When TiCoH4 in No. 123 is calculated with r2SCAN, the mean atomic volume is 6 Å³/atom.
When K2CuMoF6 in No. 164 is calculated with r²SCANh, the ΔHf is -2.5 eV atom⁻¹.